Simulation summary

| formula | system | method | remark | result |
|---|---|---|---|---|
| gaseous Ni(SiH2Cl)Cl | - | ωB97X-D3(BJ) | a species has a lower, rearranged form | μ 3.52 D |
| clean Cu(111) | reaction HfCl4 → HfCl3* + Cl* at a full inhibitor layer of 2,2,6,6-tetramethyl-3,5-heptanedione (enol) (bound by Hthd → C11H19O2* + ½ H2; 1.3 per nm²), less one molecule per cell,, 1.48 nm² cell | r2SCAN+rVV10 | - | reacting Hf-Cl distance at the transition state 3.17 Å; reacting Cl-Cu distance at the transition state 2.40 Å |
| 6L MoS2 (AbA/BcB/AbA/BcB/AbA/BcB) | sites lettered from the bottom, anions in capitals | DFT (LDA) | not checked against measurements; the LDA lacks long-range dispersion | interlayer binding energy per interface 12.55 meV/Å^2 |
| gas-phase reaction Al(MeCp)(CH3)2 → Al(MeCp) + C2H6 | - | optB88-vdW//PBE0-D3(BJ) | not checked against measurements | reaction enthalpy at 298 K 44.6 kJ mol⁻¹ |
| gaseous IrO2(OH) | name: hydroxodioxoiridium | binary-encounter-Bethe (BEB) theory on Hartree-Fock orbitals with an ωB97M-V threshold | not checked against measurements; its ionization threshold is unsure; Hartree-Fock's electronic state may differ from DFT's | Maxwellian-averaged ionization rate coefficient at an electron temperature of 2 eV 7.3e-17 m³/s; Maxwellian-averaged ionization rate coefficient at an electron temperature of 3 eV 7.8e-16 m³/s; Maxwellian-averaged ionization rate coefficient at an electron temperature of 5 eV 6.6e-15 m³/s; Maxwellian-averaged ionization rate coefficient at an electron temperature of 10 eV 4.3e-14 m³/s |
| the gas-phase dissociation ZnEt2(OH2)⁺ → ZnEt2⁺ + H2O | - | ωB97M-V//ωB97X-D3(BJ) | not checked against measurements | dissociation energy D_0 0.85 eV |
| freestanding HfO2 membrane with (-111) faces and 6 cation layers, derived from the monoclinic P21/c polymorph | bare, doped with 1 Ti for Hf per 44 Å² cell, dopants in the second cation layer | LDA on r2SCAN+rVV10 geometries | not checked against measurements | dopant solution energy (rutile TiO2 consumed, monoclinic HfO2 formed) 0.336 eV per Ti; change in vacuum-level offset upon doping (face nearer the dopants minus far face) 0.04 eV |
| gas-phase dissociative ionization e⁻ + GaF3(NCMe) → GaF2(NCMe)⁺ + F + 2 e⁻ | NCMe: acetonitrile | B2GP-PLYP-D3(BJ)//ωB97X-D3(BJ) | not checked against measurements | thermochemical threshold E_th(0 K) 12.38 eV |
| clean Ru(0001) | band of the symmetric B-Cl stretch of Cl bonded to B and Ru (mixed with the motion of the slab's own bonds; skeletal bend at Ru bonded to B, Cl and 9 Ru; one mode per cell) at the reacting site after the step BCl3 → BCl2* + Cl*, 1.0 nm² cell | rev-vdW-DF2 | the product may have lower forms | average bond length for the stretching mode 1.883 Å |
| dissociative (e,2e) reaction of gas-phase CrO2F leading to neutral CrOF and the O⁺ ion | - | CCSD(T)//ωB97X-D3(BJ) | not checked against measurements; some of this molecule's thresholds have a large triples correction; spin-contaminated | thermochemical threshold E_th(0 K) 18.28 eV |
| clean α-Al2O3(0001) surface | Cl atom (bonded to Ti, and to Al of the surface; Cl-Ti 2.66 Å, Cl-surface Al 2.21 Å; one of 2 alike) of intact adsorbed TiCl4, coverage 0.73 per nm² | r2SCAN ΔSCF on r2SCAN+rVV10 geometries | its lab check passed, but had no case like this; partly dissociated, with a bond stretched by over 18% | Cl 2p3/2 BE (vs. E_vac of the adsorbate-free surface, one-point calibration to experiment) 204.17 eV |
| reactant-side complex in the gas-phase protolytic ligand exchange RhCl(CO)2 + HN(CH3)2 → Rh(N(CH3)2)(CO)2 + HCl | singlet | PBE0-D3(BJ)//ωB97X-D3(BJ) | not checked against measurements | enthalpy relative to the separated reactants at 298 K -169.1 kJ mol⁻¹ |
| Al(CH3)3* + TaBr5* -> Al(CH3)3Br* + TaBr4* on Al-terminated Al3Ta (110) | - | harmonic transition-state theory on optB88-vdW//rev-vdW-DF2 | the same calculation in rev-vdW-DF2 missed its lab check on barriers; close to its periodic image, so may depend on the cell's size; only an estimate, as no saddle converged; further bonds break past the saddle | log10 k_fwd (s⁻¹ per site, unit coverages) at 200 °C 6.0; log10 k_fwd (s⁻¹ per site, unit coverages) at 300 °C 7.1; log10 k_fwd (s⁻¹ per site, unit coverages) at 400 °C 7.8; common logarithm of the rate constant of the back reaction in s⁻¹ per site, at 300 °C and unit coverages -1.9 |
| amorphous ternary oxide containing indium and zinc in a mole ratio of 1 to 1 | In atom (bonded to 6 O at 2.13 to 2.37 Å), defect-free, quenched sample 3 | DFT (r2SCAN) | such values missed their lab check, which had only other elements; a learned potential made the glass | indium-115 quadrupolar coupling C_Q 220 MHz; quadrupole asymmetry parameter η 0.45 |
| pre-addition complex of MoOCl3 with NH3 en route to Mo(NH2)(OH)Cl3 in the gas phase | doublet | ωB97X-D3(BJ) | - | d(H–N) for the bond broken by the reaction 1.02 Å; MBO of the H–N bond that breaks in the reaction 0.96; Mo–N separation for the bond created by the reaction 2.24 Å; Mo-N Mayer bond order (bond formed by the reaction) 0.47; H–O separation for the bond created by the reaction 3.11 Å; H-O Mayer bond order (bond formed by the reaction) 0.00 |
| amorphous 2:2:1 indium-gallium-zinc oxide | O atom (bonded to 2 Ga and 1 Zn; 3.33 Å from the defect) at interstitial H (charge +1; as a hydroxyl; nearest metals Ga at 2.3 Å, Zn at 2.5 Å, Zn at 2.9 Å, In at 3.0 Å and In at 3.1 Å) | DFT (r2SCAN) | not checked against measurements; a learned potential made the glass; without the cell's charged background, about 0.2 eV higher per unit of positive charge; with the core hole its sign may differ | initial-state contribution to the O 1s binding energy shift from the average over O atoms in the defect-free film -0.48 eV; initial-state chemical shift of the O 1s XPS binding energy from the same atom's defect-free value 0.26 eV |
| TiO2 (brookite, 8 f.u.) with Gd-for-Ti substitution (×2) and O vacancy (×1) | lowest arrangement found, stress-free, space group P-1 | r2SCAN+rVV10 | not checked against measurements; the brookite cell is partly reconstructed; the brookite cell's phonons weren't tested | mean distance between titanium and its coordinating neighbours 1.915 Å; effective CN of Ti atoms 5; mean distance between gadolinium and its coordinating neighbours 2.319 Å; effective CN of Gd atoms 6.9 |
| initially bare bixbyite In2O3(111) surface after replacement of 6.8 O/nm² with Br (2 Br per O replaced) | reaction O(surface) + Br2(g) → 2 Br(surface) + 1/2 O2(g), 1.78 nm² cell | HSE06//r2SCAN+rVV10 | not checked against measurements; a rebuilt layer, which a real surface needn't reach | mean reaction energy between zero coverage and this coverage -0.15 eV |
| formation of surface-bound ethylcyclopentadienyl and SiCl from adsorbed cyclo[C(CH2CH3)(SiCl)CHCHCHCH] on the Si termination of NiSi2(111) | - | optB88-vdW//rev-vdW-DF2 | not checked against measurements | reaction energy relative to isolated adsorbed species, without coadsorbate interactions 0.14 eV |
| hexagonal BN | boron-on-nitrogen antisite adjacent to the hydrogen interstitial, at the measured lattice, charge +1, Cs symmetry | DFT (r2SCAN) | - | average H–B bond length (2 bonds of the defect H, 96-site supercell, single k-point) 1.284 Å; net spin magnetic moment 0 μB |
| 4H-SiC | erbium atom occupying a silicon lattice site, on the 2a site with 4 C neighbours at a mean 1.88 Å | DD-RSH-CAM | this method missed its lab check | highest stable charge state 1 e; lowest stable defect charge state -1 e |
| a-InGaZnO4 (cooling rate 3 K/ps) | In atom (bonded to 6 O at 2.08 to 2.27 Å), defect-free, quenched sample 7 | DFT (r2SCAN) | such values missed their lab check, which had only other elements; a learned potential made the glass; the sign means little, as η is near 1 | indium-115 quadrupolar coupling C_Q -174 MHz; quadrupole asymmetry parameter η 0.92 |
| amorphous Ta2O5 with 4.7 OH groups/nm² | surface Ta atom (bonded to 6 O; 2.8 Å below the surface's top heavy atom; one of 3 alike) | HSE06 ΔSCF on r2SCAN+rVV10 geometries | its lab check passed, but had no case like this; one small patch, and a learned potential made the glass; the surface is metastable, as it has a lower form; its calibration, in a metal, may not carry over; less sure for a transition metal in a compound | Ta 4f7/2 photoelectron peak position on a vacuum-referenced binding-energy scale calibrated with one experimental line 30.97 eV |
| single Ir atom on unsupported 1H-phase MoSe2 monolayer with one Mo atom removed | - | HSE06+rVV10 on r2SCAN+rVV10 geometries | not checked against measurements; a trap on the path costs more to leave; leaving the opening costs more | out-of-plane migration barrier through the layer from the landing site 0.21 eV |